Simulation summary

Pm5Sm3N8 (R-3m, No. 166) was studied in r2SCAN shifted to the HSE06 gap (remark: 4f levels left out), where its calculated offset of the absorption onset above the band gap equals 0.09 eV, its absorption threshold for vertical transitions at α = 10 μm⁻¹ equals 0.82 eV, its coefficient of direct absorption for 589 nm light equals 24 per μm and its ideal solar cell efficiency for a 0.5 μm thick absorber with direct absorption only equals 19.6 %.